Calculated properties

We ran G0W0@ωB97X-D3(BJ)//ωB97X-D3(BJ) on gaseous IrCp(CO)(NH3) (name: ammine(carbonyl)(cyclopentadienyl)iridium) (remark: not checked against measurements) and found that its BE of occupied level 19 (levels counted from the highest, degeneracies grouped) is 22.4 eV, its BE of occupied level 20 (levels counted from the highest, degeneracies grouped) is 26.9 eV, its BE of occupied level 21 (levels counted from the highest, degeneracies grouped) is 29.3 eV and its BE of occupied level 22 (levels counted from the highest, degeneracies grouped) is 32.5 eV.